Calculated properties

Q: What does DFT-PBE give for Zn₂SeO (space group Cmmm, orthorhombic)?
A: The bulk modulus B0 is 74 GPa.

Task: estimate the DFT (LDA) result for AuGaTe2 (space group P3m1).
Answer: cell length a 4.381 Å, lattice constant c 7.042 Å, theoretical density 7.404 g/cm³, average nearest-neighbour interatomic distance 2.630 Å and minimum interatomic distance 2.583 Å

Task: estimate the DFT-PBE result for SrEuO₂(110) (space group P4/mmm, tetragonal) (t_film = 5.1 Å).
Answer: surface energy per unit area 0.43 J/m²

Task: estimate the DFT-PBE result for SnTiO₄ (space group Cmmm, orthorhombic).
Answer: volume per atom 11.6 Å³ per atom

Q: What does HSE06@PBE give for Bi substituting for Ge in SnGe2SiO8 (space group C2) (1 in 4)?
A: The calculated largest gap near EF is 1.699 eV, the calculated energy gap between occupied and unoccupied states is 1.306 eV, the total magnetization of the cell is 1 μ_B and the largest single-site spin moment (m_max) is 0.179 μ_B.

Task: estimate the BLYP result for the (110) surface of NbN (space group I41md) (7.1 Å film).
Answer: conduction band minimum below the vacuum level 2.02 eV

Q: What does PBE+D3 give for Si₃GeSn₂(112̄0) (space group P3m1, trigonal) (4.1 Å slab, dangling bonds saturated with H) (remark: doubtful: it includes the strain energy of another functional's geometry)?
A: The E_surf with the bulk solid and H₂ molecules as reference states is 0.298 J/m².

Q: What does DFT (LDA) give for Sn₂CuPt(101̄0) (space group P3̄m1, trigonal) (t_film = 10.6 Å)?
A: The average nearest-neighbour interatomic distance is 2.617 Å, the slab thickness between the outermost nuclei is 9.192 Å and the minimum interatomic distance is 2.583 Å.

Q: What does rev-vdW-DF2 give for a silver-for-germanium substitution (Ag_Ge) in GeSb₂Te₄ (space group R3m, rhombohedral) (1-in-4 replacement)?
A: The substitutional energy is 0.34 eV.

Task: estimate the DFT-PBE result for a magnesium-for-thallium substitution (Mg_Tl) in tetragonal InTlTe₂ (1-in-8 replacement) (remark: doubtful).
Answer: substitutional energy 0.50 eV

Q: What does SevenNet-0 (machine-learned potential) give for Al₅N₃As₂(100) (space group I4̄m2, tetragonal) (t_film = 3.5 Å)?
A: The surface energy per unit area is 0.55 J/m².

Q: What does DFT-PBEsol give for D03 GaFe₃(110) (space group Fm3̄m, cubic) (t_film = 8.0 Å)?
A: The density of states within about 0.2 eV of the Fermi energy is 0.936 states/eV per atom, the spin polarization near the Fermi level is -42.12 % and the largest single-site spin moment (m_max) is 2.480 μ_B.